compound, space group, method, remark, formation energy [eV/atom], measured
Ag2GeHgS2Se2, "Fmm2, orthorhombic", AM05, -, -0.2, -
Cs3H2F, Immm, PBEsol+D3(BJ), -, -1.3, -
CGeSi6Sn4, "C2, monoclinic", HSE06, -, 0.3, -
ordered CuAl1.5Ga0.5O4, "R-3m, rhombohedral", r2SCAN, doubtful: the cell's symmetry or starting geometry may have kept it from a lower structure, -2.3, -
AuCu, "P-6m2, hexagonal", mBEEF, -, 0.0, "AuCu (phase not stated): formation enthalpy -4.46 kcal/mol, or -0.0967 eV/atom (298.15 K)"
AuCa2Pd, "Fm-3m, cubic", PBEsol, -, -0.7, -
AlGa3NSb3, "Pmm2, orthorhombic", LDA, doubtful: it includes the strain energy of another functional's geometry, -0.1, -
Ga2Te3, "I41md, tetragonal", r2SCAN+D3(BJ), doubtful: it includes the strain energy of another functional's geometry, -0.4, "Ga2Te3 (α, F-43m): formation enthalpy -239 kJ/mol"